With DFT (LDA), we obtain for the (1 0 0) surface plane of orthorhombic TiSi [Cmmm, orthorhombic] (7.2 Å thin film) a density of states within about 0.2 eV of the Fermi level of 0.683 states/eV per atom.

Calculations on the (0 1 0) surface plane of orthorhombic Hf3CN2 [Immm, orthorhombic] (9.1 Å thin film) with revPBE yield a density of states within about 0.2 eV of the Fermi level of 0.222 states/eV per atom.

With DFT-PBEsol, we obtain for the (110) surface of FeNiP4 [P2/m] (7.5 Å film) (remark: doubtful) a density of states within about 0.2 eV of the Fermi level of 0.399 states/eV per atom.

Calculations on the (0 1 0) surface plane of monoclinic Ga6WTi [C2/m, monoclinic] (7.6 Å thin film) with DFT-r2SCAN yield a density of states within about 0.2 eV of the Fermi level of 0.566 states/eV per atom.

With DFT (LDA), we obtain for orthorhombic TiSe [Pnma, orthorhombic] (remark: doubtful: the cells may differ in a second way, such as a distortion that only some of them made, so their differences needn't come from the stated change) a density of states within about 0.2 eV of the Fermi level of 0.547 states/eV per atom.

With PW91, we obtain for a (110) film of AuInSn (about 9 Å thick) (remark: doubtful) a density of states within about 0.2 eV of the Fermi level of 0.508 states/eV per atom.

With RPBE, we obtain for the (10-10) surface plane of hexagonal ZnAu [P6_3/mmc, hexagonal] (6.8 Å thin film) a density of states within about 0.2 eV of the Fermi level of 0.297 states/eV per atom.

Calculations on a thin (001)-oriented layer of Co (t ≈ 12 Å, outermost Co atoms replaced with Ni) with DFT-PBE yield a density of states within about 0.2 eV of the Fermi level of 1.267 states/eV per atom, a spin polarisation near the Fermi level of -75.00 % and a largest spin moment on one atom of 1.768 μB.

With r2SCAN+SOC, we obtain for a thin (010)-oriented layer of RuWO4 (t_film ≈ 14 Å, surface ∥ parent {110}_tet) a density of states within about 0.2 eV of the Fermi level of 0.371 states/eV per atom.

With DFT-PBEsol, we obtain for the (1 0 0) surface plane of AlFe2B2 MAB phase (8.7 Å thin film) a density of states within about 0.2 eV of the Fermi level of 0.671 states/eV per atom, a spin polarisation near the Fermi level of -10.92 % and a largest spin moment on one atom of 1.140 μB.

Calculations on the (1 0 0) surface plane of tetragonal MoGeSi [I4mm, tetragonal] (11.4 Å thin film) with PW91 yield a density of states within about 0.2 eV of the Fermi level of 0.593 states/eV per atom.

With r2SCAN+rVV10, we obtain for the (0 0 1) surface plane of monoclinic Ti2FeS4 [C2/m, monoclinic] (5.0 Å thin film) (remark: doubtful) a density of states within about 0.2 eV of the Fermi level of 0.587 states/eV per atom.

Calculations on the (0 1 0) surface plane of monoclinic ordered Hf0.5Ti0.5Si [P2_1/m, monoclinic] (7.4 Å thin film) with DFT-PBEsol yield a density of states within about 0.2 eV of the Fermi level of 0.582 states/eV per atom.

Calculations on the (1 0 0) surface plane of orthorhombic ordered Hf0.75Zr0.25N [Imm2, orthorhombic] (7.9 Å thin film) with r2SCAN+rVV10 yield a density of states within about 0.2 eV of the Fermi level of 0.535 states/eV per atom.

Calculations on the (0 0 1) surface plane of MnP-type NiSi (5.5 Å thin film) with DFT-PBE yield a density of states within about 0.2 eV of the Fermi level of 0.647 states/eV per atom.

With DFT-PBEsol, we obtain for the (11-20) surface of Co3Ge2 [P-6m2] (7.7 Å film) a density of states within about 0.2 eV of the Fermi level of 1.100 states/eV per atom, a spin polarisation near the Fermi level of -38.36 % and a largest spin moment on one atom of 0.963 μB.

With PW91, we obtain for a thin (0001)-oriented layer of Sb (around 7 Å in thickness) (remark: doubtful) a density of states within about 0.2 eV of the Fermi level of 0.077 states/eV per atom.

With DFT (LDA), we obtain for rutile VO2 (remark: doubtful) a density of states within about 0.2 eV of the Fermi level of 0.804 states/eV per atom.

Calculations on rhombohedral Hf2CO [R-3m, rhombohedral] with DFT-r2SCAN yield a density of states within about 0.2 eV of the Fermi level of 0.247 states/eV per atom and a mean Fermi velocity of 7.508 10⁵ m/s.

Calculations on the (1 1 0) surface plane of tetragonal CuRuTi2 [P4/mmm, tetragonal] (8.6 Å thin film) with DFT-r2SCAN yield a density of states within about 0.2 eV of the Fermi level of 0.836 states/eV per atom.

With DFT-PBEsol, we obtain for the (0 1 0) surface plane of orthorhombic Au2Ag [Immm, orthorhombic] (6.1 Å thin film) a density of states within about 0.2 eV of the Fermi level of 0.296 states/eV per atom.

With DFT-PBEsol, we obtain for the (1 1 0) surface plane of orthorhombic CrTiH [Amm2, orthorhombic] (8.7 Å thin film) (remark: doubtful) a density of states within about 0.2 eV of the Fermi level of 0.872 states/eV per atom.

With DFT-r2SCAN, we obtain for a sheet of Mo2VS4Se2 [Cm] (1 layer) a density of states within about 0.2 eV of the Fermi level of 0.461 states/eV per atom.

Calculations on the (111) surface of Cu [Fm-3m] (16.5 Å film) with DFT (LDA) yield a density of states within about 0.2 eV of the Fermi level of 0.307 states/eV per atom.

With PBE+D3(BJ), we obtain for a sheet of Bi2Te3-type In2Te3 [R-3m] (3 layers) a density of states within about 0.2 eV of the Fermi level of 0.321 states/eV per atom.

With DFT-PBE, we obtain for the (11-20) surface of PdNiGe [P3m1] (8.1 Å film) a density of states within about 0.2 eV of the Fermi level of 0.749 states/eV per atom.

With DFT-PBEsol, we obtain for the (10-10) surface of MoAl5 [P6322] (4.2 Å film) a density of states within about 0.2 eV of the Fermi level of 0.734 states/eV per atom.

Calculations on tetragonal Pt2YSi2 [P4/nmm, tetragonal] with DFT (LDA) yield a density of states within about 0.2 eV of the Fermi level of 0.498 states/eV per atom.

Calculations on the (1 1 1) surface plane of L12 Ir3V (4.4 Å thin film) with DFT-r2SCAN yield a density of states within about 0.2 eV of the Fermi level of 1.187 states/eV per atom.

With WC, we obtain for the (11-20) surface plane of hexagonal ordered FeSe0.5Te0.5 [P-6m2, hexagonal] (8.0 Å thin film) a density of states within about 0.2 eV of the Fermi level of 1.304 states/eV per atom, a spin polarisation near the Fermi level of -47.37 % and a largest spin moment on one atom of 3.223 μB.

Calculations on a 2D form of tetragonal CuSnO2 [P4mm, tetragonal] (2-layer) with PBE+D3(BJ) (remark: doubtful) yield a density of states within about 0.2 eV of the Fermi level of 0.287 states/eV per atom.

Calculations on the (0001) surface plane of C40 TaSi2 (6.6 Å thin film) with DFT-PBEsol yield a density of states within about 0.2 eV of the Fermi level of 0.858 states/eV per atom.